Computed values

Task: estimate the LAK on r²SCAN geometries result for a Ga atom (bonded to 5 O; to 4 O without the defect; 3.99 Å from the defect) at interstitial H (charge -1; as H on metal; nearest metals In at 1.9 Å, Zn at 1.9 Å, Zn at 2.5 Å, In at 3.2 Å and In at 3.3 Å) in amorphous InGaZnO4 generated with a cooling rate of 3 K/ps (remark: such values missed their lab check; a learned potential made the glass; usually not the lowest form at this charge; includes a lasting rearrangement of the glass).
Answer: ⁷¹Ga NMR quadrupolar coupling parameter C_Q 10.8 MHz

Task: estimate the r2SCAN result for a Ga atom (bonded to 5 O; 2.46 Å from the defect) at interstitial H (charge -1; as a hydroxyl; nearest metals Ga at 2.4 Å, Ga at 2.5 Å, Ga at 2.5 Å, Ga at 2.6 Å and Ga at 2.7 Å) in glassy Ga2O3 (remark: such values missed their lab check; a learned potential made the glass; metals trap two of the electrons, and in HSE06 such forms are almost never as stable as charge +1; includes a lasting rearrangement of the glass).
Answer: ⁷¹Ga NMR quadrupolar coupling parameter C_Q -12.9 MHz and quadrupole asymmetry parameter η 0.80